Calculated properties

Calculations on orthorhombic ordered Ga₀.₇₅Al₀.₂₅Sb₀.₅As₀.₅ (space group Pmm2, no. 25) ((2,2) superlattice) with HSE06@PBE yield a computed band gap of 0.85 eV. Calculations on orthorhombic Hf₄CN (space group Cmmm, no. 65) ((1,1) superlattice) with GGA-PBE yield a theoretical density of 12.86 g/cm³, a mean distance to the closest neighbouring atom of 2.253 Å, a lattice parameter a of 7.597 Å, a unit-cell edge length b of 7.613 Å, a lattice constant c of 3.305 Å and an average bond length from N to its 6 closest atoms of 2.258 Å.